First-principles data

RbK5P2 (space group P3m1), -1.5% biaxial strain in the (0001) plane / Hartree-Fock / volume: 38.8 Å3/atom